detailed balance with unit sticking on rev-vdW-DF2 gives the BHF2 adsorbate on Mo(111) (remark: this method missed its lab check on binding energies) a log10 of the rate constant for desorption in s⁻¹ at 200 °C of 4.4, a log10 of the rate constant for desorption in s⁻¹ at 300 °C of 6.5 and a log10 of the rate constant for desorption in s⁻¹ at 400 °C of 7.9.
RPBE on rescaled r2SCAN geometries predicts that a suspended 0.65 nm diameter [100]-oriented nanowire of Ta (space group Im-3m) (6-atom repeat unit, axial transport at 300 K) (remark: not checked against measurements) has a ballistic conductance of 7.80 G₀, a Sharvin conductance per unit area of 1.81 ×10¹⁵ S/m², a per-area ballistic conductance ratio (G/A)/(G/A)_bulk of 1.04 and a conductivity relative to bulk at the same constant relaxation time of 0.967.
r²SCAN gives Mg and Si co-doped wurtzite AlN (16.7% and 16.7% of cation sites, respectively) ((0001) film, in-plane biaxial strain -2%, a single quasi-random Al32Mg8Si8N48 configuration) (remark: not checked against measurements) a stiffened longitudinal acoustic velocity along c of 11.17 km s⁻¹.
r2SCAN+rVV10 gives MgCp2 adsorbed on bare Ge(100), with buckled dimers (p(2×2)) (coverage 0.78 per nm², intact) (remark: partly dissociated, with a bond stretched by over 18%) a distortion energy of the surface on adsorption of 0.49 eV, a deformation energy of the adsorbate of 2.08 eV, an interaction energy (E_int) of the distorted fragments, adsorbate and surface of -3.92 eV and an Ec^nl contribution to E_ads of -0.47 eV.
vdW-DF2 gives CH3COOH(ads) on clean Rh(111) (1.01 intact molecules per nm²) (remark: the same calculation in r2SCAN+rVV10 missed its lab check) an E_ads (negative for stable adsorption) of -0.59 eV.
HSE06-D3//r2SCAN+rVV10 predicts that Hf(NMe2)4 adsorbed on a free monolayer of MoS2, with one top S in 16 missing (0.72 intact molecules per nm²) (remark: not checked against measurements; the gap nearly closes, so it's sensitive to the cell and method) has an E_ads (negative for stable adsorption) of -1.18 eV.
r2SCAN+rVV10 predicts that tetragonal P42/nmc HfO2 with Al substituting 6.25% of the cation sites and charge-compensating vacancies on 1.56% of the O sites (lattice-matched to the polar phase's (001) plane under 0% biaxial strain, own minimum-energy orientation, cation disorder from a single Hf30Al2O63 SQS) (remark: this method missed its lab check; the tetragonal cell is distorted, and is tetragonal only on average) has a one third of the trace of the static dielectric tensor at fixed strain of 27.8, a static permittivity normal to the film at fixed strain, with its fourfold axis in the film's plane of 32.5, a lowest principal low-frequency permittivity at constant strain, electronic plus ionic of 20.0, a middle principal static relative permittivity at fixed strain of 30.3 and a highest principal component of the static clamped-strain permittivity of 33.1.
r2SCAN+rVV10//rev-vdW-DF2 gives the reaction Co(iPr-dad)2* → Co(CH3CH(CH3)NCHCHNC(CH3)CH3)(iPr-dad)* + H* on Al/Co-terminated CoAl(110) (iPr-dad: 1,4-diisopropyl-1,4-diazabutadiene) (remark: this method puts whole depositions too far uphill; the energy of spin polarization is rev-vdW-DF2's; the program warned about an electronic state; the slab's lower magnetic state isn't used) a reaction energy at infinite separation of the adsorbed species of -2.30 eV.
HSE predicts that a Si dangling bond (backed by two Si and one Ge, a centre of the Pb family) near the interface of SiO2 on Si0.5Ge0.5(001) strained to Si (0.9 Å into the Si0.5Ge0.5 from interface 1) (remark: one site in one model; this method failed its lab check on Si and SiC) has an effective correlation energy U for defect charge q = 0 of 0.68 eV.
harmonic transition-state theory on optB88-vdW//rev-vdW-DF2 predicts that cleavage of iodine from surface-bound AlClI, with AlCl and I both staying adsorbed, on Al3Ta(110) terminated by aluminum (remark: the same calculation in rev-vdW-DF2 missed its lab check on barriers) has a log10(k1/s⁻¹), forward step, T = 200 °C of 6.9, a log10(k1/s⁻¹), forward step, T = 300 °C of 7.9, a log10(k1/s⁻¹), forward step, T = 400 °C of 8.6 and a log10 of the reverse reaction rate per site in s⁻¹ at unit coverages and 300 °C of 11.1.
optB88-vdW//rev-vdW-DF2 predicts that Ir(MeCp)(chd) adsorbed on Ir(111) precovered with 1.2 (MeCp) per nm² (1.61 nm² cell, chd: 1,3-cyclohexadiene) (remark: the same calculation in rev-vdW-DF2 missed its lab check on clean surfaces; it binds differently on the clean surface) has a weakening of adsorption relative to the clean surface (positive if weaker) of 0.13 eV.
PBE0-D3(BJ)//ωB97X-D3(BJ) gives gaseous SF5Cl (name: chloropentafluorosulfur) an adiabatic ionization potential of 11.79 eV.
HSE06 on r2SCAN+rVV10 geometries predicts that an Si_Al–C_N complex at the 180° domain wall lying in the (11-20) plane of wurtzite AlN (armchair-type inversion boundary, defect complex of charge 0 at fractional coordinates (0.333, 0.667, 0) and (-0.333, 0.333, 0) of the nonpolar parent phase, one per 107 Å² of wall, flat-wall motion imposed) (remark: not checked against measurements) has an overall energy barrier for the domain wall to pass the defect, easier direction of 2.430 eV, an overall activation energy for the domain wall to cross the defect, harder direction of 2.466 eV and an energy barrier for moving the defect-free domain wall over the same wall area of 2.017 eV.
RPBE on r2SCAN+rVV10 geometries predicts that single Nb atom on unsupported single-vacancy (SV) graphene, one C removed and the 3 vacancy-edge atoms exchanged for N (remark: not checked against measurements; the saddle is unconfirmed; leaving the opening costs more) has a trans-sheet penetration energy barrier measured from the as-landed position of 2.62 eV.
r²SCAN predicts that a single Rh atom inserted into an amorphous SiN:H network with 20 at.% H (charge state +1, averaged over the lowest-energy site in each cell) (remark: this method missed its lab check; the glass is a bond-switching model) has a shortest Rh–X distance (X = any atom) of 1.55 Å.
PW6B95-D3(BJ)//ωB97X-D3(BJ) predicts that an intermediate of the gas-phase ligand exchange Ni(CH2CHCH2)Cp + Al(CH3)3 → Ni(CH3)Cp + Al(CH2CHCH2)(CH3)2 (singlet, both breaking and forming bonds present) (remark: not checked against measurements) has a ΔH(298 K) relative to separated reactants of -5.5 kJ/mol.